Calculated properties

monoclinic TcO(SO4) in C2/c, no. 15 was studied in r²SCAN, where its density equals 4.13 g/cm³, its energy above competing phases equals 30 meV/atom and its cohesive energy equals 4.76 eV/atom.